Calculated properties

At the r²SCAN+rVV10//rev-vdW-DF2 level, an atomic hydrogen overlayer on the silicon-terminated (210) face of HfSi (unit cell with b < c < a) (surface cell area 1.07 nm²) (remark: not checked against measurements; lies above a mixture of thinner and denser layers in rev-vdW-DF2) shows an adlayer formation energy per adsorbate at 9.4/nm², with gas-phase H<sub>2</sub> as the reference state of -0.19 eV.